DFT results

| formula | symmetry | system | method | remark | result | experiment |
|---|---|---|---|---|---|---|
| AlBNAs | R3m | -1% biaxial strain in the (0001) plane | PBEsol on HSE06 bands with spin–orbit coupling | doubtful | isotropically averaged hole mobility (T = 300 K) 291.7 cm²/(V s); ⟨μh⟩ in the strained plane (300 K) 422.7 cm²/(V s); μh,⊥ (⊥ to strained plane, T = 300 K) 29.63 cm²/(V s) | - |
| GaN | - | -3% uniaxial strain along [0001] | GW (G₀W₀@PBEsol) | - | calculated direct band gap 3.217 eV | unstrained GaN (wurtzite, P63mc): band gap = 3.3 eV |